Computed values

Task: estimate the HSE06 result for the KScSe2(11-20) surface in #160 (t_film = 17.7 Å).
Answer: computed VBM–CBM gap 2.44 eV

Q: What does HSE06 give for the Ag2HgGeS2Se2(110) surface in #42 (t_film = 14.4 Å)?
A: The computed VBM–CBM gap is 1.27 eV.

Q: What does r2SCAN give for Tl2NiBr4 in #123 (remark: doubtful: two programs disagree under PBEsol)?
A: The computed VBM–CBM gap is 0.57 eV.

Q: What does HISS give for the (010) surface of ScBi2AlO6 in P21/c (8.4 Å film)?
A: The computed VBM–CBM gap is 3.58 eV.